Simulation summary

| crystal | symmetry | case | functional | remark | result |
|---|---|---|---|---|---|
| Ta6PdPt | Pm-3, no. 200 | - | r2SCAN | - | elastic Debye temperature 317.5 K |
| scheelite-type lithium scandium tetrafluoride (001) | - | d_slab = 10.0 Å | LDA | - | electron affinity 3.37 eV |
| TiTaWAl (110) | F-43m, no. 216 | d_slab = 4.5 Å | HSE06 | - | density of states within about 0.2 eV of the Fermi level 0.685 states/eV per atom |
| La6PtSe3S2 | P-1, no. 2 | neutral La vacancy (V_La) (next to 2 Pt, 1 S and 3 Se), calculated in a cell of 36 atoms | BEEF-vdW | - | density of states within about 0.4 eV of the Fermi level 0.714 states/eV per atom |
| VPO4F | P-1, no. 2 | - | r2SCAN | - | lattice constant a 5.105 Å; lattice constant b 5.131 Å; lattice constant c 7.236 Å |
| NaCd2GaO4 | I-42m, no. 121 | neutral O self-interstitial (O_i), 40-atom cell, μ_i = μ_i(pure element) | LDA | doubtful: it includes the strain energy of another functional's geometry | defect formation energy 0.78 eV |
| YNi3Cu2 | P6/mmm, no. 191 | Mn substituting for Ni (Mn_Ni), 1 of 18 replaced | PBEsol | - | density of states within about 0.4 eV of the Fermi level 0.758 states/eV per atom; spin polarisation near the Fermi level -5.43 %; net spin moment of the cell 3.987 μB; largest spin moment on one atom 3.109 μB |
| Mg2LaAg | F-43m, no. 216 | Zn substituting for Mg (Zn_Mg) (next to 4 Ag and 4 Mg), 1 of 16 replaced | r2SCAN+SOC | - | density of states within about 0.4 eV of the Fermi level 0.561 states/eV per atom |
| TaSn2 | Fddd, no. 70 | - | PET-MAD-S 1.6 (machine-learned potential) | - | energy of formation 0.00 eV/atom |
| Pd12Ag3Ga | P4/mmm | Pt substituting for Ag (site 1 of 2), 1 in 6 | optPBE-vdW | - | density of states within about 0.4 eV of the Fermi level 1.086 states/eV per atom |
| BaAg2SnS2Se2 | C2 | (100) surface, 12.3 Å film | PBEsol | - | surface energy 0.28 J/m2 |
| Ba2LaNbO6 | C2/m, no. 12 | Pb substituting for Nb (Pb_Nb), 1 of 4 replaced | HSE06 | doubtful: it includes the strain energy of another functional's geometry | substitution energy 9.69 eV |